First-principles data

Pd4 Pt5 (space group Immm) by DFT-r2SCAN -> Bader partial charge averaged over Pd sites 0.09 e, Bader partial charge averaged over Pt sites -0.07 e
Pd6AuBi3 (space group C2/m) by DFT-r2SCAN -> Bader partial charge averaged over Pd sites -0.24 e, Bader partial charge averaged over Au sites -0.33 e, Bader partial charge averaged over Bi sites 0.60 e
CaIrPtGa2 (space group P4/nmm) by DFT-r2SCAN -> Bader partial charge averaged over Ca sites 1.45 e, Bader partial charge averaged over Ir sites -1.54 e, Bader partial charge averaged over Pt sites -0.89 e, Bader partial charge averaged over Ga sites 0.49 e
Cs2BaOs3O12 (space group R-3m) by DFT-r2SCAN -> Bader partial charge averaged over Cs sites 0.91 e, Bader partial charge averaged over Ba sites 1.69 e, Bader partial charge averaged over Os sites 2.73 e, Bader partial charge averaged over O sites -0.98 e
Au3 Sb1 Sn5 (space group P2/m) by DFT-r2SCAN -> Bader partial charge averaged over Au sites -0.97 e, Bader partial charge averaged over Sn sites 0.54 e, Bader partial charge averaged over Sb sites 0.23 e
B2 Nb1 O6 Yb1 (space group R3̄) by DFT-r2SCAN -> Bader partial charge averaged over Yb sites 1.94 e, Bader partial charge averaged over Nb sites 2.40 e, Bader partial charge averaged over B sites 2.41 e, Bader partial charge averaged over O sites -1.53 e
Ba1 Er1 Fe4 O7 (space group C2) by r²SCAN+U -> Bader partial charge averaged over Ba sites 1.58 e, Bader partial charge averaged over Er sites 2.22 e, Bader partial charge averaged over Fe sites 1.45 e, Bader partial charge averaged over O sites -1.37 e
C₅H₈N₁₀ (space group P2₁) by r²SCAN+rVV10 -> Bader partial charge averaged over C sites 0.99 e, Bader partial charge averaged over H sites 0.46 e, Bader partial charge averaged over N sites -0.86 e